r2SCAN meta-GGA predicts that a neutral K vacancy defect (14-fold site) in tetragonal K4OBr2 (I4/mmm) (35-atom cell, from the pure elements) has a formation energy E_f of 2.14 eV.
r2SCAN meta-GGA predicts that tetragonal Ti2SiAs3 (P-4m2) has a lattice parameter a of 3.521 Å and a c of 7.814 Å.
r2SCAN meta-GGA gives monoclinic intermetallic CoCu2 (P2/m) a min. internuclear distance of 2.356 Å.
r2SCAN meta-GGA gives a Nb atom occupying a Ti lattice site in tetragonal intermetallic TiCoNi2Al4 (P4/mmm) (1 in 4) a D(E) averaged from about 0.4 eV below to about 0.4 eV above EF of 0.526 states/eV per atom.
BLYP gives a neutral Zn vacancy (site 3 of 4) in Mg3Zn4S7 (Cm) (42-atom cell) (remark: doubtful: the moment doesn't fit the electron count, so bands are partly filled on this k-mesh) a total spin moment per cell of 1.836 μ_B and a maximum local spin moment of 0.203 μ_B.
DFT (PBEsol) predicts that the (110) facet of orthorhombic intermetallic Mg2YNi (Cmcm) (11.1 Å film) has a surface energy γ of 1.21 J/m^2.
HSE06 hybrid DFT predicts that a thin film exposing the (110) face of strontium manganese zirconium nitride (SrMnZrN3) (about 9 Å thick (on the ordered crystal's own axes), with Ca for the outermost Sr) has a theoretical bandgap energy of 0.96 eV.
r2SCAN+rVV10 gives the (100) surface of RhCo2Pt (I-4m2) (5.5 Å film) a magnetization M of 1.43 μB per atom.
HSE06 hybrid DFT predicts that a neutral In vacancy in MgInAl (I4mm) (27-atom cell, from the pure elements) (remark: doubtful: it includes the strain energy of another functional's geometry) has a formation energy E_f of 0.54 eV.
PET-OMAD-S (machine-learned potential) predicts that orthorhombic ScSbTe (Pnma) (remark: without LO-TO splitting) has a highest phonon wavenumber at q = 0 (without LO–TO splitting) of 232 cm^-1.
HSE06 hybrid DFT gives the (110) facet of tetragonal intermetallic MgSc5Ir4 (P4/mmm) (4.4 Å film) (remark: doubtful: it includes the strain energy of another functional's geometry) a surface energy γ of 1.59 J/m^2.
DFT (PBEsol) gives orthorhombic europium copper gold germanide (EuCuAuGe2) (F222) a magnetization M of 1.35 μB per atom.
r2SCAN+D3(BJ) gives an isolated sheet of hexagonal titanium telluride (TiTe2) (P6_3mc) (2 layers) a cleavage energy Ecl of 0.42 J/m^2.
r2SCAN meta-GGA gives LaLuCr2CSi2 (Cmcm) a theoretical bandgap energy of 0.00 eV.
BEEF-vdW gives a Zn atom occupying a Ta lattice site (site 2 of 2) in 4Hb-TaS2 (1 in 12) (remark: doubtful: it includes the strain energy of another functional's geometry) a substitutional energy of 3.42 eV.
HSE06 hybrid DFT predicts that a (10-10) film of Y3Rh2Au3 (about 12 Å thick (on the ordered crystal's own axes)) has a theoretical bandgap energy of 0.00 eV.
HSE06@PBE gives monoclinic ordered Sn0.5Ge0.5Sb2Te4 (C2/m) a theoretical Eg (direct) of 0.521 eV.
r2SCAN+SOC predicts that a neutral native Mg interstitial in hexagonal intermetallic BaMg6Zn4 (P-6m2) (33-atom cell) has a D(E) averaged from about 0.4 eV below to about 0.4 eV above EF of 0.352 states/eV per atom.
r2SCAN meta-GGA predicts that tetragonal W3GeSi5 (I4mm) has a cell volume per atom of 13.7 Å³ per atom.
HLE16 gives the (100) facet of orthorhombic intermetallic ScTaCo2Bi2 (Pmn2_1) (6.4 Å film) (remark: doubtful: the gap is so narrow that the bands may be crossed or inverted) a theoretical bandgap energy of 0.02 eV.
HSE06 hybrid DFT gives monoclinic HgAg2SiOTe2Se (Cm) a theoretical bandgap energy of 1.17 eV.
PET-OMat-S (machine-learned potential) gives tetragonal intermetallic CoPt2Cu (P4/mmm) (remark: without LO-TO splitting) a highest phonon wavenumber at q = 0 (without LO–TO splitting) of 232 cm^-1.
DFT-LDA gives the (001) facet of monoclinic intermetallic V6Mo2Mn (C2/m) (12.6 Å film) a WF of 3.88 eV.
HSE06+D3 predicts that an isolated sheet of rhombohedral Bi2Se2Te (R3m) (1 layer) has an electron effective mass m* of 0.12 m₀.
r2SCAN-L gives a Ni atom occupying an Ir lattice site in cubic intermetallic MgIrCuAl (F-43m) (1 in 8) (remark: doubtful) a D(E) averaged from about 0.4 eV below to about 0.4 eV above EF of 0.377 states/eV per atom.
optPBE-vdW predicts that the (001) facet of orthorhombic intermetallic Mg3PtPd (Cmcm) (9.1 Å film) (remark: doubtful: it includes the strain energy of another functional's geometry) has a surface energy γ of 1.09 J/m^2.
r2SCAN meta-GGA predicts that the (110) surface of MnFe4PtNi4 (P4mm) (3.6 Å film) has a surface energy γ of 2.20 J/m^2.
PET-OMat-S (machine-learned potential) gives a neutral W vacancy defect in orthorhombic intermetallic WPd2 (Immm) (27-atom cell, Pd-rich) a formation energy E_f of 1.41 eV.
rVV10 predicts that CdZn2STe2 (Cm) has a theoretical bandgap energy of 0.44 eV.
PBEsol+D3 predicts that Ga8Te3Se5 (Cm) (remark: doubtful: it includes the strain energy of another functional's geometry) has a ΔHf of -0.45 eV per atom.
HSE06 hybrid DFT predicts that a W atom occupying a Bi lattice site in rhombohedral yttrium cadmium bismuth oxide (YCd2BiO6) (R3) (1 in 4) (remark: doubtful: the run may have ended in a false, metastable or unconverged electronic or spin state) has a theoretical largest gap near EF of 2.340 eV and a theoretical E_gap (HOMO-LUMO) of 0.000 eV.
HSE06 hybrid DFT gives the (10-10) facet of rhombohedral lithium thallium titanium chloride (LiTl2TiCl6) (R-3) (6.0 Å film) a theoretical bandgap energy of 2.67 eV.